trigonal Mg<sub>3</sub>Zn<sub>3</sub>S<sub>4</sub>Se<sub>2</sub> [P3m1], uniaxially strained by -2% along [1-100] by DFT-PBEsol => reciprocal of the direction-averaged inverse hole effective mass 0.433 mₑ, energy relative to the unstrained structure 1.824 meV atom⁻¹, axial stress under uniaxial loading (tensile positive) -1.246 GPa
monoclinic SrPb<sub>2</sub>SnTe<sub>3</sub>S [Pm], uniaxial [100] strain of +2%, laterally clamped by DFT-PBEsol => energy relative to the unstrained structure 2.454 meV atom⁻¹, axial stress under uniaxial loading (tensile positive) 1.226 GPa
tetragonal SrCu<sub>2</sub>SiS<sub>4</sub> [I-42m] by DFT (LDA) => cell volume per atom 18.6 Å^3/atom
CoAg7 [Fm-3m] by HSE12 (remark: not the ground state) => calculated E<sub>g</sub> 0.00 eV
tetragonal MnNi<sub>6</sub>Ga [P4/mmm] by rMS-RPBEl => net magnetic moment μ 0.76 μB per atom
MoCr3Al2C2 [P3m1] by HSEsol+SOC => calculated E<sub>g</sub> 0.00 eV
L12 PuPd<sub>3</sub> by DFT-PBEsol (remark: not the ground state; doubtful) => formation enthalpy -0.63 eV per atom
monoclinic NiCu<sub>6</sub> [C2/m], uniaxially strained by +1.5% along [010] by r2SCAN+rVV10 => density of electronic states g(E) within roughly 0.2 eV on either side of the Fermi level 0.406 states/eV per atom, energy relative to the unstrained structure 1.074 meV atom⁻¹, axial stress under uniaxial loading (tensile positive) 1.962 GPa
BaAlO3 [Pm-3m], on the lattice of BaInO3 by DFT-PBEsol => density of electronic states g(E) within roughly 0.2 eV on either side of the Fermi level 1.114 states/eV per atom, isotropic shear modulus μ (Hill approximation) 31.23 GPa, polycrystalline Young's modulus (Hill) 77.65 GPa, elastic stiffness constant C<sub>11</sub> 71.94 GPa, elastic stiffness constant C<sub>12</sub> 39.62 GPa, elastic stiffness constant C<sub>44</sub> 48.44 GPa
trigonal Au<sub>2</sub>In<sub>2</sub>Sn [P-3m1] by DFT-PBEsol => cell volume per atom 23.2 Å^3/atom
tetragonal Cs<sub>3</sub>OsO<sub>4</sub> [I4/mmm] by DFT-PBEsol => formation enthalpy -1.38 eV per atom
V4TiSSe9 [P3m1] by rVV10 => formation enthalpy -0.76 eV per atom
hexagonal Ti<sub>2</sub>PtCuAl<sub>2</sub> [P-6m2], uniaxial [1-100] strain of -2.4%, laterally clamped by DFT-r2SCAN => density of electronic states g(E) within roughly 0.2 eV on either side of the Fermi level 0.820 states/eV per atom, energy relative to the unstrained structure 7.939 meV atom⁻¹, axial stress under uniaxial loading (tensile positive) -7.226 GPa
orthorhombic Co<sub>2</sub>S [Cmcm], under +4.5% shear between [001] and [100] by v2-sregTM => density of electronic states g(E) within roughly 0.2 eV on either side of the Fermi level 0.936 states/eV per atom
trigonal MgMn<sub>3</sub>SSe<sub>3</sub> [P3m1] by DFT-PBEsol => calculated E<sub>g</sub> 0.00 eV
tetragonal TaMnIrRh [I-4m2] by DFT-HSE06 (remark: doubtful: it relaxed to a cell whose proportions differ from the given one's by over 8%) => cell volume per atom 15.1 Å^3/atom